Calculated properties

Compound & Symmetry & Case & Theory & Remark & A$_{iso}$(¹⁸³W) [MHz] \\
\hline
monoclinic InGaZnO$_4$ (indium gallium zinc oxide) & P2/m, #10 & W on the In site next to Li on the Zn site, Ga and Zn ordered in rows, charge +1, spin 1/2, on the In site with 6 O at a mean 2.19 Å, about C1 symmetry, nucleus: W with 6 O at 1.85 to 2.08 Å, part of the defect and with the most spin & PBEsol on HSE06 geometries & transition-metal guests' couplings missed their lab check; sensitive to the k-mesh; much of the isotropic part may be the PAW potential's error; the PAW potential made test molecules' isotropic parts too large; the orbital term is left out, and may be large; the isotropic part lacks core polarization & 3.92 \\
monoclinic HfO2 & P21/c & W on Hf's site next to a vacancy of Hf, charge -3, spin 1/2, about C1 symmetry, nucleus: W with 7 O at 1.81 to 2.31 Å, part of the defect and with the most spin & DFT-HSE06 & transition-metal guests' couplings missed their lab check; much of the isotropic part may be the PAW potential's error; the PAW potential made test molecules' isotropic parts too large; the orbital term is left out, and may be large; the isotropic part lacks core polarization; in a test radical the isotropic part was over 25% off the all-electron value & -183 \\